With PET-OMat-S (machine-learned potential), we obtain for Zr2PdAl3 (space group R-3m) an E_f of -0.70 eV atom⁻¹.

Calculations on tetragonal K2Cs2SSe (space group P4mm) with MS2 yield an E_f of -1.01 eV atom⁻¹.

With DFT-HSE06, we obtain for orthorhombic LuTi2AlGa3 (space group Fmm2) an E_f of -0.55 eV atom⁻¹.

Calculations on orthorhombic Li2CsCl3 (space group Immm) with DFT-HSE06 yield an E_f of -2.00 eV atom⁻¹.

With r2SCAN+rVV10, we obtain for orthorhombic SrYCuSe3 (space group Cmcm) an E_f of -1.82 eV atom⁻¹.

With DFT-r2SCAN, we obtain for monoclinic BaGaNbO5 (space group C2/c) an E_f of -2.81 eV atom⁻¹.

With DFT (LDA), we obtain for monoclinic AsPTe3 (space group Cm) (remark: doubtful: it includes the strain energy of another functional's geometry) an E_f of 0.07 eV atom⁻¹.

Calculations on hexagonal V2CGa (space group P63/mmc) with DFT-r2SCAN yield an E_f of -0.62 eV atom⁻¹.